{"compound": "MgSnTe", "space_group": "F-43m, No. 216", "system": "using the MgPtTe cell parameters", "method": "PBEsol", "mean nearest-neighbour distance [angstrom]": 2.741, "mean bond length between the Sn site and its 8 nearest neighbours [angstrom]": 2.741}
{"compound": "LaPdZnSi2", "space_group": "I-4m2, No. 119", "system": "using the LaPdZnGe2 cell parameters", "method": "r²SCAN+SOC", "mean density of states in a window of roughly ±0.2 eV centred on EF [states/eV per atom]": 0.246}
{"compound": "ordered Si0.75Ge0.25C", "space_group": "P-43m, No. 215", "method": "r2SCAN", "B0 [GPa]": 218}
{"compound": "NbCo5", "space_group": "P-62m", "system": "on the lattice of MnCo5", "method": "r2SCAN", "magnetic moment per atom [Bohr magnetons per atom]": 1.05}
{"compound": "TiNi2Sn", "space_group": "Fm-3m", "method": "r2SCAN", "remark": "without LO-TO splitting", "highest-frequency Γ mode without LO–TO splitting [cm-1]": 221}
{"compound": "Sc3AlN4", "space_group": "R-3m", "system": "+1% biaxial strain in the (0001) plane", "method": "PBEsol", "E_strain [meV per atom]": 3.154, "mean in-plane normal stress in the tension-positive convention [GPa]": 5.061}
{"compound": "Li2Al2SeTe3", "space_group": "P3m1, No. 156", "method": "rMS-RPBEl", "remark": "doubtful: it includes the strain energy of another functional's geometry", "formation energy per atom [eV per atom]": -0.09}
{"compound": "GaAlB2N4", "space_group": "Cm, No. 8", "system": "biaxial ε∥ = -1.6%, (100) plane", "method": "HSE06", "calculated band gap [eV]": 5.22}
{"compound": "W2IrCu", "space_group": "I4/mmm, No. 139", "method": "HSE06", "calculated band gap [eV]": 0.00}
{"compound": "Ca2SiS4", "space_group": "Ama2", "method": "HSE06", "calculated band gap [eV]": 4.22}
{"compound": "Ca2InSbO6", "space_group": "C2/m, No. 12", "system": "biaxial ε∥ = -0.8%, (100) plane", "method": "PBEsol", "orientationally averaged electronic relative permittivity εr,∞": 4.302, "n∞ (orientational average)": 2.074}
{"compound": "Ba2Lu2O5", "space_group": "P4/mmm, No. 123", "system": "under 8 GPa pressure", "method": "DSH+SOC", "calculated band gap [eV]": 4.78}
{"compound": "Rb2CsKAg4Te4", "space_group": "C2/m, No. 12", "method": "PET-OMat-S (machine-learned potential)", "formation energy per atom [eV per atom]": -0.66}
{"compound": "β-trisilicon tetranitride", "system": "under +1.12% shear between [0001] and [1-100]", "experiment": "unstrained Si3N4 (P63/m): static permittivity = 7.9 (ceramic, hot-pressed, at 10 GHz)", "method": "PBEsol", "static εr": 8.3}
{"compound": "GdScCu2O2Te2", "space_group": "P4mm, No. 99", "method": "r2SCAN", "formation energy per atom [eV per atom]": -1.90}
{"compound": "Sc3LiIn3Si2", "space_group": "P-62m, No. 189", "system": "using the Sc3CuIn3Si2 cell parameters", "method": "AM05", "mean density of states in a window of roughly ±0.2 eV centred on EF [states/eV per atom]": 0.469}